Computed values

At the r2SCAN+rVV10//rev-vdW-DF2 level, Al(N(CH3)2)2(Cp)* → Al(N(CH3)2)2* + (Cp)* on the Al/Rh-terminated RhAl(110) surface (remark: the same calculation in rev-vdW-DF2 missed its lab check; an adsorbate's ring lies on the surface, and has nearly left its metal; an earlier saddle may be higher) shows an activation barrier relative to the adsorbed reactant of 0.26 eV.